Calculated properties

Within rSCAN, RuNiGe$_{2}$ (P2$_{1}$/m, monoclinic) (under biaxial strain of +2.4% in the (001) plane) is found to have a mean density of states in a window of roughly ±0.2 eV centred on E$_{F}$ of 0.388 states/eV per atom, a strain energy of 12.99 meV per atom and an average in-plane stress (tensile positive) of 5.769 GPa.

Ni3HgC (Pm-3m) was studied in DFT-LDA, where its E$_{f}$ equals 0.03 eV/atom.

Zn$_{2}$PF (R$\bar{3}$m, rhombohedral) was studied in DFT-LDA, where its mean density of states in a window of roughly ±0.2 eV centred on E$_{F}$ equals 0.188 states/eV per atom and its Fermi velocity averaged over the Fermi surface equals 5.564 10⁵ m/s.

Within SevenNet-l3i5 (machine-learned potential), KLaNb$_{2}$O$_{6}$ (P4/mmm, tetragonal) is found to have a polycrystalline shear modulus in the Voigt-Reuss-Hill approximation of 66.37 GPa, a Hill Young's modulus E$_{H}$ of 175.8 GPa, a ν$_{H}$ of 0.325, a longitudinal wave velocity of the polycrystalline aggregate of 6.754 km s⁻¹, a transverse sound velocity v$_{t}$ of the polycrystalline aggregate of 3.442 km s⁻¹ and an elastic Debye temperature θ$_{D}$ of 480.7 K.

Cu7Al (R-3m) (-2.4% biaxial strain in the (11-20) plane, other dimensions held) was studied in GFN1-xTB (tight binding), where its strain energy equals 6.666 meV per atom and its average in-plane stress (tensile positive) equals -3.366 GPa.

CrPtS$_{4}$ (P2/m, monoclinic) was studied in r2SCAN meta-GGA, where its calculated energy band gap equals 0.00 eV.

Within GGA-PBE, AuAsS (Pnma, orthorhombic) is found to have a mean density of states in a window of roughly ±0.4 eV centred on E$_{F}$ of 0.190 states/eV per atom.

Within MACE-MPA-0 (machine-learned potential), Sn$_{3}$GeO$_{8}$ (C2/m, monoclinic) (under uniaxial strain of -3% in the [100] direction) is found to have a volume per atom of 11.7 Å³ per atom.

Within r2SCAN meta-GGA, SnSi$_{3}$C$_{2}$Ge$_{2}$ (P3m1, trigonal) is found to have a mean density of states in a window of roughly ±0.2 eV centred on E$_{F}$ of 0.208 states/eV per atom.

Nb4AsP3 (C2) was studied in GGA-PBE, where its volume per atom equals 16.4 Å³ per atom.

SiGe3 (P3m1) (-1.5% biaxial strain in the (0001) plane) was studied in GGA-PBE, where its strain energy equals 5.727 meV per atom and its average in-plane stress (tensile positive) equals -2.747 GPa.

Within SevenNet-l3i5 (machine-learned potential), La$_{2}$PbHfO$_{6}$ (R$\bar{3}$, rhombohedral) is found to have a volume per atom of 16.7 Å³ per atom.

Within GGA-PBEsol, MgO (Fm-3m) (at 5 GPa) is found to have an ε$_{∞}$ (isotropic average) of 3.129, a long-wavelength index of refraction (isotropic average) of 1.769 and an optical birefringence (extraordinary minus ordinary) of 0.000. In the lab, MgO (Fm-3m) at ambient pressure shows an electronic permittivity of 3.01 (single crystal, two-oscillator Lorentz fit, IR reflectance dispersion analysis). In the lab, MgO (periclase, Fm-3m) at ambient pressure shows a refractive index of 1.735 (at 589 nm).

YSc2In2N5 (R-3m) was studied in GGA-PBEsol, where its volume per atom equals 12.4 Å³ per atom.

GaVS$_{4}$ (Cmcm, orthorhombic) ((001) biaxial strain, ε$_{∥}$ = +1.6%, ε$_{⊥}$ = 0) was studied in GGA-PBE, where its calculated energy band gap equals 0.53 eV.

D023 ZrAl$_{3}$ was studied in WC, where its mean density of states in a window of roughly ±0.2 eV centred on E$_{F}$ equals 0.273 states/eV per atom.

MnTi$_{2}$SnO$_{6}$ (R3, rhombohedral) (under biaxial strain of -1% in the (0001) plane) was studied in GGA-PBEsol, where its net magnetic moment μ equals 0.50 μB per atom.

Zn$_{3}$Ga$_{2}$O$_{6}$ (R3m, rhombohedral) was studied in MACE-MPA-0 (machine-learned potential), where its polycrystalline shear modulus in the Voigt-Reuss-Hill approximation equals 46.51 GPa, its Hill Young's modulus E$_{H}$ equals 126.5 GPa, its second-order elastic constant C$_{11}$ equals 213.1 GPa, its second-order elastic constant C$_{12}$ equals 140.9 GPa, its second-order elastic constant C$_{13}$ equals 97.05 GPa and its second-order elastic constant C$_{33}$ equals 258.9 GPa.

Within PBE+D3(BJ), HfPtS$_{2}$Se$_{2}$ (Pm, monoclinic) is found to have a polycrystalline shear modulus in the Voigt-Reuss-Hill approximation of 25.01 GPa, a Hill Young's modulus E$_{H}$ of 62.54 GPa, a ν$_{H}$ of 0.251 and a m$_{h}$* (harmonic average over directions) of 0.727 m₀.

Within CHGNet 0.3.0 (machine-learned potential), rutile NiF$_{2}$ is found to have an incompressibility of 69 GPa. Measurements on NiF2 (P42/mnm) find a bulk modulus of 119.75 GPa (298 K, isothermal).

Within GGA-PBEsol, Co$_{4}$FePt$_{3}$ (I4/mmm, tetragonal) (under biaxial strain of +2% in the (001) plane) is found to have a strain perpendicular to the (001) plane of -2.420 %.

Within PET-OMat-S (machine-learned potential), CaAgCoAs$_{2}$ (I$\bar{4}$m2, tetragonal) (under biaxial strain of -1.5% in the (110) plane) (remark: not the ground state) is found to have a volume per atom of 18.8 Å³ per atom.

Within GGA-PBEsol, NbW$_{2}$Si$_{6}$ (C222, orthorhombic) (+3% uniaxial deformation along [100], cell otherwise fixed) is found to have a mean density of states in a window of roughly ±0.2 eV centred on E$_{F}$ of 0.253 states/eV per atom, a strain energy of 14.69 meV per atom and a uniaxial normal stress (compression negative) of 11.06 GPa.

Within GGA-PBE, NbSiC2 (P3m1) (remark: doubtful: it includes the strain energy of another functional's geometry) is found to have an E$_{f}$ of 0.11 eV/atom.